Simulation summary

the reaction Ir(cyclo[CCH2CH2CHCHCH2CH2CH])(EtCp)* → Ir(EtCp)* + cyclo[CCH2CH2CHCHCH2CH2CH]* on Ir(111) by optB88-vdW//rev-vdW-DF2 (remark: this method puts whole depositions too far uphill) => reaction energy (each species adsorbed separately) 0.03 eV
alpha-cristobalite SiO2 (101) surface, single silanol coverage 4.9 /nm², reaction O-Hf(C5H5)(NMe2)2* + NH3 → O-Hf(C5H5)(NH2)(NMe2)* + HNMe2 (co-reactant's ligand exchange; following O-H* + HfCp(NMe2)3 → O-Hf(C5H5)(NMe2)2* + HNMe2; the grafted Hf is bonded to one O of the surface), 1.63 nm² cell by rev-vdW-DF2//r2SCAN+rVV10 (remark: not checked against measurements; other bonds change too) => reaction energy (from the separated reactants to the separated products) 0.06 eV, reaction energy (from the separated reactants to the adsorbed products, before desorption) -0.29 eV, desorption energy of the gaseous product 0.35 eV
reaction SiCl2CH3* → SiClCH3* + Cl* on Si-terminated ZrSi2(021) (axes c < a < b) by RPBE//rev-vdW-DF2 (remark: not checked against measurements) => reaction energy (each species adsorbed separately) -0.51 eV
surface reaction Mo(NH)F4(ads) → Mo(NH)F3(ads) + F(ads) on the Mo/N-terminated (001) plane of β-Mo2N by optB88-vdW//rev-vdW-DF2 (remark: this method puts whole depositions too far uphill) => reaction energy (each species adsorbed separately) -0.43 eV
a-Si3N4 with 4.3 NH2/nm² and 4.3 NH/nm², reaction NH2* + HexSH → C6H13S* + NH3 (HexSH = hexanethiol), 1.16 nm² cell by HSE06-D3(BJ)//r2SCAN+rVV10 (remark: not checked against measurements; its edge-sharing tetrahedra may be unusually reactive; one patch of a glass that a learned potential made; the slab has a lower form) => reaction energy (from the separated reactants to the separated products) -0.55 eV
the reaction SiH2Br* → SiH2* + Br* on Si-terminated TaSi2(10-12) by RPBE//rev-vdW-DF2 (remark: not checked against measurements) => reaction energy (each species adsorbed separately) -0.40 eV
borosilicate glass (Si30B8O72 model, Si:B = 15:4), reaction Si-O + HF → Si-F + H-O of one molecule with one Si-O bond, at one 1.61 Å bond picked as typical, with the attacked Si bonded to 4 O, and the leaving O to 2 Si at an angle of 148° to the bond by r2SCAN on r2SCAN+rVV10 geometries (remark: the same calculation in r2SCAN+rVV10 missed its lab check on reaction energies; the glass is a bond-switching model) => reaction energy (from the free gas and the empty glass, negative if favourable) 0.37 eV
reaction Ru(acac)2* + O* → Ru(acac)* + CH3C(O)2CHC(CH3)O* on Ru(10-15), acac: acetylacetonate by RPBE//rev-vdW-DF2 (remark: this method puts whole depositions too far uphill) => reaction energy (each species adsorbed separately) 0.85 eV
organosilicate glass (SiCOH) with 25% of the bridging O atoms replaced by CH2 (Si32C16O48H32 supercell), reaction Si-C + H2 → Si-H + H-C of one molecule with one Si-C bond, at one 1.88 Å bond picked as typical, with the attacked Si bonded to 2 O and 2 C, and the leaving C to 2 H and 2 Si at angles of 107°, 108° and 118° to the bond by r2SCAN on r2SCAN+rVV10 geometries (remark: the same calculation in r2SCAN+rVV10 missed its lab check on reaction energies; the glass is a bond-switching model) => reaction energy (from the free gas and the empty glass, negative if favourable) 0.46 eV
Al(CH3)3* + TiBr4* ⟶ Al(CH3)3Br* + TiBr3* step at the Al-terminated γ-TiAl (110) slab by optB88-vdW//rev-vdW-DF2 (remark: this method puts whole depositions too far uphill) => reaction energy (each species adsorbed separately) 0.42 eV
Co(CO)4(ads) → Co(CO)3(ads) + CO(ads) on Co(0001) by optB88-vdW//rev-vdW-DF2 (remark: this method puts whole depositions too far uphill; a ligand is bound by another atom than usual) => reaction energy (each species adsorbed separately) -0.14 eV
HCl* + O* → OH* + Cl* on the aluminum-terminated (110) surface of Al3Ta by rev-vdW-DF2 (remark: not checked against measurements) => reaction energy (each species adsorbed separately) -1.24 eV
elementary step Ta(NH)I* → Ta(NH)* + I* on the N-terminated (10-11) surface of ε-phase TaN by RPBE//rev-vdW-DF2 (remark: this method puts whole depositions too far uphill) => reaction energy (each species adsorbed separately) 0.41 eV
the reaction Ru(acac)* → Ru(CH3C(O)CC(CH3)O)* + H* on Ru/Si-terminated CsCl-type RuSi(110), acac: acetylacetonate by rev-vdW-DF2 (remark: this method puts whole depositions too far uphill) => reaction energy (each species adsorbed separately) 0.10 eV
reaction Ti(CH3CH(CH3)O)3* → Ti(CH3CH(CH3)O)2* + CH3CH(CH3)O* on Si-terminated C49-TiSi2(021) (axes a < c < b) by optB88-vdW//rev-vdW-DF2 (remark: this method puts whole depositions too far uphill; the surface itself rearranges) => reaction energy (each species adsorbed separately) -0.60 eV
adsorbed BCl + adsorbed H → adsorbed HCl + adsorbed B over Rh(111) by optB88-vdW//rev-vdW-DF2 (remark: not checked against measurements) => reaction energy (each species adsorbed separately) 1.74 eV